orthorhombic C2O2Cl2 (space group Pbca) by r2SCAN+rVV10 -> E_f -0.66 eV atom⁻¹
Ca2HfVO6 (space group P21/c) by r2SCAN+U -> E_f -3.32 eV atom⁻¹
cubic Rb2CaZnF6 (space group Fm-3m) by r²SCAN -> E_f -3.28 eV atom⁻¹
trigonal BaEu2I6 (space group P-31m) by r2SCAN+rVV10 -> E_f -1.88 eV atom⁻¹
hexagonal CaAgBi (space group P-62m) by r2SCAN+rVV10 -> E_f -0.65 eV atom⁻¹
ZrTaMo2 (space group Imm2) by r²SCAN -> E_f -0.06 eV atom⁻¹
hexagonal Rb3NaIr2O9 (space group P6_3/mmc) by r²SCAN -> E_f -1.23 eV atom⁻¹
rhombohedral Mg2ZnAl3 (space group R-3m) by r²SCAN -> E_f -0.03 eV atom⁻¹
rhombohedral Y8Ge3Te5 (space group R-3m) by r2SCAN+rVV10 -> E_f -1.50 eV atom⁻¹
tetragonal Co2PdPt9 (space group P4/mmm) by r²SCAN -> E_f -0.11 eV atom⁻¹
orthorhombic Sc2CuSe (space group Cmcm) by r²SCAN -> E_f -1.03 eV atom⁻¹
trigonal Ta2VTe2Se4 (space group P3m1) by r2SCAN+rVV10 -> E_f -0.74 eV atom⁻¹
monoclinic Na2Cu2B12O21 (space group C2/c) by r²SCAN -> E_f -2.38 eV atom⁻¹
tetragonal Sr2Ca (space group I4/mmm) by r²SCAN -> E_f 0.01 eV atom⁻¹
orthorhombic Ca3Cu2Al3 (space group Pnma) by r²SCAN -> E_f -0.23 eV atom⁻¹
rhombohedral K5Na3Cl8 (space group R-3m) by r2SCAN+rVV10 -> E_f -2.21 eV atom⁻¹